1. Co1 Cu1 Pt1 in P4mm, tetragonal, (110) surface, thickness t = 5.7 Å: r²SCAN average nearest-neighbour interatomic distance 2.495 angstrom, film thickness (nucleus to nucleus) 3.983 angstrom, minimum atomic pair distance r_min 2.359 angstrom
2. Al1 La2 Si1 in Pmc2₁, orthorhombic, (010) surface, thickness t = 6.1 Å: r²SCAN average nearest-neighbour interatomic distance 2.821 angstrom, film thickness (nucleus to nucleus) 4.359 angstrom, minimum atomic pair distance r_min 2.585 angstrom
3. ordered Hf₀.₅Zr₀.₅Ag, (110) slab, thickness ≈ 7 Å, Nb substituted for the outermost Zr: PBEsol average nearest-neighbour interatomic distance 2.807 angstrom, vertical distance between the top and bottom atoms 4.947 angstrom, separation between a replacement atom and the closest atom in the rest of the thin film 2.747 angstrom
4. Au4 Ca1 Pd2 in I4/mmm, tetragonal, (101) surface, thickness t = 12.7 Å: r²SCAN average nearest-neighbour interatomic distance 2.773 angstrom, film thickness (nucleus to nucleus) 11.01 angstrom, minimum atomic pair distance r_min 2.707 angstrom
5. Ag2 Al7 in P3̄1m, trigonal, (112̄0) surface, thickness t = 7.6 Å: r²SCAN average nearest-neighbour interatomic distance 2.684 angstrom, film thickness (nucleus to nucleus) 6.253 angstrom, minimum atomic pair distance r_min 2.645 angstrom
6. Rh1 Ru5 in C2/m, monoclinic, (100) surface, thickness t = 12.3 Å: r²SCAN average nearest-neighbour interatomic distance 2.584 angstrom, film thickness (nucleus to nucleus) 10.42 angstrom, minimum atomic pair distance r_min 2.534 angstrom
7. Sb1 Sc1 in P6₃/mmc, hexagonal, (112̄0) surface, thickness t = 6.1 Å: r²SCAN average nearest-neighbour interatomic distance 2.823 angstrom, film thickness (nucleus to nucleus) 4.382 angstrom, minimum atomic pair distance r_min 2.804 angstrom
8. Au6 Ba2 Sr1 in P6/mmm, hexagonal, (101̄0) surface, thickness t = 21.4 Å: r²SCAN average nearest-neighbour interatomic distance 2.967 angstrom, film thickness (nucleus to nucleus) 19.14 angstrom, minimum atomic pair distance r_min 2.737 angstrom
9. Ca3 N3 Ta1 in Cmcm, orthorhombic, (001) surface, thickness t = 10.2 Å: HSE06 average nearest-neighbour interatomic distance 2.150 angstrom, film thickness (nucleus to nucleus) 7.724 angstrom, minimum atomic pair distance r_min 1.927 angstrom
10. Hf2 N2 Se1 in Immm, orthorhombic, (100) surface, thickness t = 7.1 Å: r²SCAN average nearest-neighbour interatomic distance 2.121 angstrom, film thickness (nucleus to nucleus) 5.368 angstrom, minimum atomic pair distance r_min 1.946 angstrom
11. YNi4GaAl2 in R-3m, (10-10) surface, 5.8 Å film: r²SCAN average nearest-neighbour interatomic distance 2.430 angstrom, film thickness (nucleus to nucleus) 5.566 angstrom, minimum atomic pair distance r_min 2.228 angstrom
12. B1 Rh2 Zn1 in Cmcm, orthorhombic, (110) surface, thickness t = 11.2 Å: r²SCAN average nearest-neighbour interatomic distance 2.203 angstrom, film thickness (nucleus to nucleus) 10.17 angstrom, minimum atomic pair distance r_min 2.010 angstrom